Computed values

## a-HfO₂ with an OH site density of 6.7 sites/nm², reaction HfCl4 → HfCl3* + Cl* at a full inhibitor layer of HCOOH (bound by HCOOH + OH* → CHO2* + H2O; 6.7 per nm²), less one molecule per cell,, 1.19 nm² surface unit cell, gas-phase pressure of 10 Pa
transition-state theory on r2SCAN+rVV10 results
remark: not checked against measurements; from a constrained structure, not a true saddle; one patch of a glass that a learned potential made; other bonds change too; the product can fall back, so it assumes a further step that takes 1 s; with estimated vibrations
log10 of the net rate per site in s⁻¹, ignoring competing reactions (150 °C): 2.3
log10 of the net rate per site in s⁻¹, ignoring competing reactions (250 °C): 2.5
log10 of the net rate per site in s⁻¹, ignoring competing reactions (350 °C): 0.2

## methylated amorphous SiO2 (a model of SiOCH), with 2.8 Si-CH3 and 1.4 OH per nm², carrying the product of Ru(chd)(CO)3 → Ru(chd)(CO)2* + CO, reaction Ru(chd)(CO)2* + H2 → Ru(chd)(CO)(H2)* + CO, 1.45 nm² surface unit cell, gas-phase pressure of 10 Pa
transition-state theory on HSE06-D3(BJ)//r2SCAN+rVV10 results
remark: not checked against measurements; an approximate top, which may be no true saddle; an unconfirmed saddle; one patch of a glass that a learned potential made; the slab may have a lower form; with estimated vibrations
log10 of the net rate per site in s⁻¹, ignoring competing reactions (150 °C): -13.9
log10 of the net rate per site in s⁻¹, ignoring competing reactions (250 °C): -10.8
log10 of the net rate per site in s⁻¹, ignoring competing reactions (350 °C): -8.6
log10 of the net rate per site in s⁻¹, ignoring competing reactions (450 °C): -7.0

## clean ruthenium (0001) surface, reaction Ru(PhEt)(Et-chd) → Ru(PhEt)* + Et-chd* (Ru(PhEt)(Et-chd) = (1-ethyl-1,4-cyclohexadiene)(ethylbenzene)ruthenium) at a full inhibitor layer of pyridine (bound by pyridine → pyridine*; 2.5 per nm²), 1.57 nm² surface unit cell, gas-phase pressure of 10 Pa
transition-state theory on r2SCAN+rVV10 results
remark: not checked against measurements; from a constrained structure, not a true saddle; the final products' energy is unknown; the inhibitors move aside, over an unknown barrier; with estimated vibrations
log10 of the net rate per site in s⁻¹, ignoring competing reactions (150 °C): -47.1
log10 of the net rate per site in s⁻¹, ignoring competing reactions (250 °C): -38.2
log10 of the net rate per site in s⁻¹, ignoring competing reactions (350 °C): -32.1

## amorphous Si₃N₄ with surface densities of 4.3 NH₂ and 4.3 NH per nm², reaction N-H* + Hf(NMe2)4 → N-Hf(NMe2)3* + HNMe2 (Hf(NMe2)4 = tetrakis(dimethylamido)hafnium) at a full inhibitor layer of hexafluoroacetylacetone (enol) (bound by Hhfac + NH2* → C5HO2F6* + NH3; 1.7 per nm²), 1.16 nm² surface unit cell, gas-phase pressure of 10 Pa
transition-state theory on r2SCAN+rVV10 results
remark: not checked against measurements; its edge-sharing tetrahedra may be unusually reactive; one patch of a glass that a learned potential made; the slab has a lower form; with estimated vibrations
log10 of the net rate per site in s⁻¹, ignoring competing reactions (150 °C): -20.4
log10 of the net rate per site in s⁻¹, ignoring competing reactions (250 °C): -17.8
log10 of the net rate per site in s⁻¹, ignoring competing reactions (350 °C): -16.0

## clean tungsten (110) surface, reaction SiH3(NSi2H6) → Si3NH7* + H* + H* (in which further bonds part too), 1.13 nm² surface unit cell, gas-phase pressure of 10 Pa
transition-state theory on optB88-vdW//r2SCAN+rVV10 results
remark: r2SCAN+rVV10 missed its lab check on sticking probabilities; assumes that the H is carried off; no saddle was found; other bonds change too; the path is probably at a poor site; with estimated vibrations
log10 of the net rate per site in s⁻¹, ignoring competing reactions (150 °C): 1.6
log10 of the net rate per site in s⁻¹, ignoring competing reactions (250 °C): 3.7
log10 of the net rate per site in s⁻¹, ignoring competing reactions (350 °C): 4.3
log10 of the net rate per site in s⁻¹, ignoring competing reactions (450 °C): 4.3

## a-Al₂O₃ with an OH site density of 7.2 sites/nm², reaction C2H5O* + H2 → EtOH + H* at a full inhibitor layer of ethanol (bound by EtOH + OH* → C2H5O* + H2O; 5.4 per nm²), 1.11 nm² surface unit cell, gas-phase pressure of 10 Pa
transition-state theory on optB88-vdW//r2SCAN+rVV10 results
remark: r2SCAN+rVV10 missed its lab check on layers' densities and losses; one patch of a glass that a learned potential made; the loss may only thin the layer; the reference surface relaxed to a lower form; the slab has a lower form
log10 of the net rate per site in s⁻¹, ignoring competing reactions (150 °C): -18.3
log10 of the net rate per site in s⁻¹, ignoring competing reactions (250 °C): -13.4
log10 of the net rate per site in s⁻¹, ignoring competing reactions (350 °C): -10.2
log10 of the net rate per site in s⁻¹, ignoring competing reactions (450 °C): -8.1

## bare TiN(100), reaction MoOCl4 → MoOCl3* + Cl* at a full inhibitor layer of aniline (bound by aniline → C6H6N* + ½ H2; 4.5 per nm²), 1.78 nm² cell, gas at 10 Pa
transition-state theory on optB88-vdW//r2SCAN+rVV10 results
remark: not checked against measurements; an unconfirmed saddle; its electronic state is in doubt; other bonds change too; the adsorbed precursor is ionized, so this holds only at about one per cell; the product can fall back, so it assumes a further step that takes 1 s; the top may be a constrained point on the way into the layer; with estimated vibrations
log10 of the net rate per site in s⁻¹, ignoring competing reactions (250 °C): -7.1
log10 of the net rate per site in s⁻¹, ignoring competing reactions (400 °C): -8.7
log10 of the net rate per site in s⁻¹, ignoring competing reactions (550 °C): -9.7